Simulation summary

According to r2SCAN meta-GGA, GdHf6TaO16 (space group P1) has a crystallographic density D_x of 9.77 g/cc, a formation energy with respect to competing phases of 41 meV/atom and a cohesive energy (E_coh) of 7.67 eV per atom.
According to r2SCAN meta-GGA, AlGeO2(AsO4) (space group P1) has an E_f of -2.00 eV per atom.